First-principles data

- CuPt-ordered AlGaAs2: HSE06@PBE calculated energy band gap 1.36 eV